Calculations on the reaction NHN* → NH* + N* on Mo(321) with r2SCAN+rVV10//rev-vdW-DF2 (remark: not checked against measurements) yield a reaction energy with each species adsorbed separately of -2.43 eV.